DFT results

| formula | symmetry | theory | result |
|---|---|---|---|
| Na₂CuMgF₆ | P2₁/c | DFT-r2SCAN | hole mass (along b) 10 m_e; hole mass (along a) 40 m_e |
| GeTe2 | Fdd2 | r²SCAN+rVV10 | hole mass (along c) 2.4 m_e; hole mass (along a) 2.6 m_e; hole mass (along b) 3.1 m_e |
| calcium lanthanum sulphide | I4̄2d | DFT-r2SCAN | hole mass (in the ab plane) 0.97 m_e; hole mass (along c) 1.1 m_e |
| Cu₂Co₃Mn₃O₁₆ | Cm | r²SCAN+U | hole mass (at 3° from a) 7.9 m_e; hole mass (at 3° from the normal to the ab plane) 9.3 m_e; hole mass (along b) 13 m_e |
| MgSnGe₂Cl₈ | P1̄ | r²SCAN+rVV10 | hole mass (at 11° from c) 0.91 m_e; hole mass (at 15° from the normal to the ac plane) 1.7 m_e; hole mass (at 11° from a) 3.3 m_e |
| RuSbO₄ | P2/c | DFT-r2SCAN | hole mass (along b) 1.2 m_e; hole mass (along [10−1]) 2.4 m_e; hole mass (at 7° from [101]) 9.2 m_e |
| LiAg(NO₃)₂ | C2/c | DFT-r2SCAN | hole mass (at 8° from [101]) 5.2 m_e; hole mass (along b) 9.3 m_e; hole mass (at 11° from [10−1]) 16 m_e |
| KCoRuCl₆ | C2 | r²SCAN+U+rVV10 | hole mass (at 6° from a) 4.8 m_e; hole mass (at 6° from the normal to the ab plane) 20 m_e; hole mass (along b) 31 m_e |
| Hf₂TeS₆ | C2/m | r²SCAN+rVV10 | hole mass (at 13° from the normal to the ab plane) 0.74 m_e; hole mass (along b) 1.2 m_e; hole mass (at 13° from a) 3.7 m_e |
| C₉H₁₁Br₂NO₅ | P1̄ | r²SCAN+rVV10 | hole mass (at 5° from b) 1.6 m_e; hole mass (at 22° from [1−11]) 17 m_e; hole mass (at 21° from [10−1]) 22 m_e |
| Li₆CoOF₆ | C2/m | r²SCAN+U | hole mass (along b) 1.6 m_e; hole mass (along c) 1.9 m_e |
| K3Rh2IrSe6 | C2/m | DFT-r2SCAN | hole mass (along b) 0.93 m_e; hole mass (along a) 0.94 m_e; hole mass (normal to the ab plane) 2.2 m_e |